Computed values

a-Ga11Si5Se25.2S58.8 (at.%)
functional: r²SCAN+D3
remark: a learned potential made the glass
E_form: -0.181 eV atom⁻¹

amorphous As40Ge5Te49S6
functional: r²SCAN+D3
remark: a learned potential made the glass
E_form: 0.077 eV atom⁻¹

amorphous Si50Mg25Y25 oxynitride with 7% N
functional: DFT (r2SCAN)
remark: a learned potential made the glass
E_form: -3.006 eV atom⁻¹

a-Si0.59La0.41O1.24N0.37
functional: DFT (r2SCAN)
remark: a learned potential made the glass
E_form: -2.819 eV atom⁻¹